{"compound": "GaN(0001), with OH on three in four of the top Ga atoms and H2O on the rest", "system": "adsorbed product of the step O-H* + MoO2Cl2 → O-MoO2Cl* + HCl, coverage 0.95 per nm²", "method": "r²SCAN on r²SCAN+rVV10 geometries", "remark": "the slab has an unscreened polarization field; the surface is metastable, as it has a lower form; the product may have lower forms", "shift of the vacuum level by the adsorbate (relative to the adsorbate-free surface) [eV]": 1.26}
{"compound": "amorphous HfO2 with 6.7 OH/nm²", "system": "reaction O-H* + MoCl5 → O-MoCl4* + HCl at a full inhibitor layer of butylphosphonic acid (bound by BuPO3H2 + OH* → PC4H10O3* + H2O; 3.3 per nm²), less one molecule per cell,, 1.19 nm² surface unit cell, gas-phase pressure of 10 Pa", "method": "transition-state theory on r²SCAN+rVV10", "remark": "not checked against measurements; a product has no bond to the surface, and might desorb; from a constrained structure, not a true saddle; one patch of a glass that a learned potential made; with estimated vibrations", "log10 of the reverse rate constant in s⁻¹ (400 °C)": 7.3}
{"compound": "gas-phase dissociative ionization e⁻ + SiMe3(OH) → SiMe3⁺ + OH + 2 e⁻", "method": "CCSD(T)//ωB97X-D3(BJ)", "remark": "not checked against measurements", "thermochemical threshold energy at 0 K [eV]": 11.88}
{"compound": "gas-phase dissociative electron attachment e⁻ + SnMe3(GeH3) → SnMe3 + GeH3⁻", "method": "B2GP-PLYP-D3(BJ)//ωB97X-D3(BJ)", "remark": "not checked against measurements", "thermochemical threshold energy at 0 K [eV]": 1.35}
{"compound": "amorphous In-Ga-Zn-O (In:Ga:Zn = 5:1:6)", "system": "In atom (bonded to 5 O; to 6 O without the defect; 2.45 Å from the defect) at an O vacancy (charge +2; the missing O was bonded to 3 In and 1 Zn; nearest metals In at 2.4 Å, In at 2.5 Å, Zn at 2.7 Å, In at 2.9 Å and Zn at 3.1 Å)", "method": "HSE06 on r²SCAN geometries", "remark": "such values missed their lab check, which had only other elements; a learned potential made the glass", "quadrupole coupling C_Q of ¹¹⁵In [MHz]": 288}
{"compound": "gas-phase reaction In(OEt) → In(OH) + C2H4", "method": "CCSD(T)//PBE0-D3(BJ)", "remark": "not checked against measurements", "activation enthalpy at 298 K (one step) [kJ/mol]": 256.0}
{"compound": "hydrogen-passivated silicon (110) surface outside the reaction site", "system": "reaction Br* + H* → HBr(g) (recombinative desorption) at two bonded surface atoms (Ge-Br and Ge-H), cell cross-section 1.25 nm² parallel to the surface", "method": "rev-vdW-DF2//r²SCAN+rVV10", "remark": "not checked against measurements", "reaction energy (to the separated products) [eV]": 2.02, "reaction energy (to the adsorbed products, before desorption) [eV]": 1.72, "desorption energy of the gaseous product [eV]": 0.30}
{"compound": "elementary step SiH3N(C(CH3)(NCH(CH3)2))(CH(CH3)2)* → SiH2N(C(CH3)(NCH(CH3)2))(CH(CH3)2)* + H* over CoSi2(111) with Si termination", "method": "r²SCAN+rVV10//rev-vdW-DF2", "remark": "the same calculation in rev-vdW-DF2 missed its lab check", "activation barrier from the adsorbed reactant [eV]": 0.32, "energy of the transition state relative to the gas-phase reactant [eV]": -0.80}
{"compound": "theta-alumina", "system": "vacant aluminum site, charge +2, spin 3/2, on the Al site with 4 O at a mean 1.77 Å, about C1 symmetry, nucleus: O with 3 Al at 1.79 to 1.93 Å, 4.73 Å from the atom with the most spin", "method": "r²SCAN on HSE06 geometries", "remark": "a lower, rearranged state exists; the state is in doubt; the ground state is unsure; in a test radical the isotropic part was over 25% off the all-electron value", "isotropic ¹⁷O hyperfine coupling a [MHz]": -20.8, "axial ¹⁷O hyperfine coupling b (A∥ = a + 2b) [MHz]": -23.2}
{"compound": "hydroxylated α-cristobalite SiO2(101) (single silanols, 4.9 OH/nm²)", "system": "Si atom (in C4H15HfN2O3Si; bonded to H, O and 2 N) of the adsorbed product of the step Hf-O-H* + SiH(NMe2)3 → Hf-O-SiH(NMe2)2* + HNMe2 (earlier: HfCl4 binds at O-H and loses Cl as HCl, then H2O replaces the grafted group's Cl with OH, releasing HCl (three times)), at a coverage of 0.61/nm²", "method": "PBEsol ΔSCF on r²SCAN+rVV10 geometries", "remark": "not checked against measurements; the product may have lower forms", "core-level Si 2p3/2 binding-energy shift (relative to Si bonded to H and 3 N in gaseous SiH(NMe2)3) [eV]": 0.94}
{"compound": "reaction Ta(Cp)* + H* → Ta* + CpH* on Al-terminated Al3Ta(110)", "method": "rev-vdW-DF2", "remark": "this method puts whole depositions too far uphill", "reaction energy (each species adsorbed separately) [eV]": 2.21}
{"compound": "clean RuAl(110)", "system": "surface Ru atom (bonded to H, 6 Al and 4 Ru; level with the adsorbate-free surface's top heavy atom; one of 2 alike) beside reacted HF (split into F (on Al and Ru) and H (on Ru)), at a coverage of 1.00/nm²", "method": "r²SCAN on r²SCAN+rVV10 geometries", "remark": "other products may be lower", "Bader charge of Ru (ground state) [e]": -1.62, "Bader charge of Ru (with the core hole, counting its charge) [e]": -1.49}
{"compound": "amorphous InGaZnO4 with a low mass density of 5.24 g cm⁻³", "system": "O atom (bonded to 2 In and 1 Ga at 1.82 to 2.14 Å), non-defective cell, melt-quench realization 4", "method": "LAK on r²SCAN geometries", "remark": "such values missed their lab check; a learned potential made the glass", "quadrupole coupling C_Q of ¹⁷O [MHz]": 4.43}
{"compound": "gas-phase dissociative ionization e⁻ + Y(EtCp) → Y + EtCp⁺ + 2 e⁻", "method": "r²SCAN-D4//ωB97X-D3(BJ)", "remark": "not checked against measurements; a ground state's spin is unsure; an atom's spin-orbit lowering may be too small", "thermochemical threshold energy at 0 K [eV]": 11.38}
{"compound": "Hf5NiSn3", "space_group": "P63/mcm", "system": "r2SCAN structure", "method": "HSE06 + Boltzmann transport with a constant mean free path", "remark": "the same calculation in r2SCAN missed its lab check; a component's sign depends on the scattering that is assumed; so anisotropic that a polycrystal's value can lie far from the mean", "ordinary weak-field Hall coefficient at 295 K (negative if electron-like) (field along a) [×10⁻¹⁰ m³/C]": -0.185, "ordinary weak-field Hall coefficient at 295 K (negative if electron-like) (field along c) [×10⁻¹⁰ m³/C]": -2.27, "ordinary weak-field Hall coefficient at 295 K (negative if electron-like) (averaged over directions) [×10⁻¹⁰ m³/C]": -0.878}
{"compound": "bare TiN(100)", "system": "tetrakis(dimethylamido)zirconium adsorbed, 1.16 nm² cell", "method": "r²SCAN+rVV10", "shortest distance from the molecule's Zr to the surface's N [Å]": 2.33, "shortest distance from the molecule's N to the surface's Ti [Å]": 2.27, "elongation of the molecule's most stretched Zr-N bond on adsorption [%]": 8, "net Bader charge of the adsorbed molecule [e]": -0.29}
{"compound": "reaction Ru(cymene)(chd)* → Ru(cyclo[CH2CHCHCHCHCH])(cymene)* + H* on Ru(0001) precovered with 5.7 NH per nm²", "system": "1.59 nm² cell, chd: 1,3-cyclohexadiene, cymene: p-cymene", "method": "harmonic transition-state theory on r²SCAN+rVV10//rev-vdW-DF2", "remark": "the same calculation in rev-vdW-DF2 missed its lab check on clean surfaces' barriers; any barrier to entering the layer is left out; may be too fast, as any rise to the separated fragments isn't counted", "log10 of the reaction probability per collision from the gas (300 °C, if the layer doesn't block it)": -0.3}
{"compound": "3C-silicon carbide", "space_group": "F-43m", "system": "scandium at the carbon position, q = +1, Sc relaxed into a vacancy–Sc_i-like complex, phonon–electron scattering omitted, n_def = 1 × 10^20 cm^-3", "method": "PBEsol (partly with r²SCAN force constants) + T-matrix and Boltzmann transport", "remark": "the same calculation in r2SCAN missed its lab check on dopants that give free carriers; the defect's scattering is probably a little low; may not be converged in the phonon mesh; from a small supercell, whose images affect the defect strongly", "reduction of the lattice thermal conductivity at 300 K [%]": 64, "added thermal resistivity at 300 K [m K/kW]": 3.7}
{"compound": "HCl adsorbed on the W(110) surface", "method": "r²SCAN+rVV10//rev-vdW-DF2", "remark": "the same calculation in rev-vdW-DF2 missed its lab check", "adsorption energy (negative if bound) [eV]": -0.43}
{"compound": "uncharged 180° domain wall in an SnS-type monolayer of GeS", "system": "started on a row with an upper metal, two walls per 10 cells", "method": "DFT (PBEsol)", "remark": "not checked against measurements; the wall may be at a saddle, and functionals differ widely", "wall energy (negative if stripes are preferred) [meV/Å]": 62.67, "wall width (from the steepest gradient between rows) [Å]": 6.6, "peak polar displacement between the walls as a share of the uniform layer's": 0.99}
{"compound": "substitutional F on the O site in amorphous In-Ga-O (In:Ga = 1:5)", "system": "charge -1, as a fluoride ion, with two electrons trapped near it, with F bonded to Ga at 1.82 Å", "method": "r2SCAN meta-GGA", "remark": "a learned potential made the glass", "highest harmonic wavenumber of the defect's atoms, with the host held [cm-1]": 495, "Bader charge of that F [e]": -0.80}
{"compound": "diffusion of the Sc vacancy along the coincidence interface of Al3Sc(111) with Ti(0001)", "system": "coincidence lattice with 1:4 surface cells, θ = 0°, ε(Ti) = -1.6%, -1.6%", "method": "r2SCAN meta-GGA", "remark": "this method missed its lab check; an idealized interface", "migration barrier (along [10-1]) [eV]": 2.35, "migration barrier (along [-12-1]) [eV]": 2.35, "migration barrier in the easiest direction minus the bulk's [eV]": -1.53, "migration barrier in the easiest direction minus the bulk's, plus the segregation energy [eV]": -1.56}
{"compound": "polar orthorhombic (Pca21) HfO2 with Mg on 3.12% of the cation sites and compensating vacancies on 1.56% of the O sites", "system": "(001) film at +1% biaxial strain, one quasi-random Hf31MgO63 cell, uniform polarization reversal through the tetragonal structure", "method": "HSE06 on r²SCAN+rVV10 geometries", "remark": "not checked against measurements; the tetragonal structure is distorted", "switching barrier [meV per formula unit]": 63.4}
{"compound": "NH adsorbed on clean cubic TaN(100) (distorted)", "system": "coverage 0.65 × 10¹⁴ cm⁻², molecular state", "method": "r²SCAN+rVV10", "remark": "the thin slab distorts; the surface is metastable, as it has a lower form", "deformation energy of the surface [eV]": 1.87, "deformation energy of the adsorbate [eV]": 0.03, "interaction energy of the deformed adsorbate and surface [eV]": -7.10, "nonlocal dispersion term of the adsorption energy [eV]": -0.06, "zero-point energy change on adsorption [eV]": 0.17, "highest harmonic wavenumber of the adsorbate [cm-1]": 3642}